| compound | space group | case | method | remark | result |
|---|---|---|---|---|---|
| Sc2IrCo | Fm-3m | - | optB88-vdW | - | magnetization M 0.1 Bohr magnetons per atom |
| Zr2ZnN (1 0 0) | Cmcm | 6.5 Å film | PBEsol | doubtful: the cells may differ in a second way, such as a distortion that only some of them made, so their differences needn't come from the stated change | γ_surf 2.2 J/m^2 |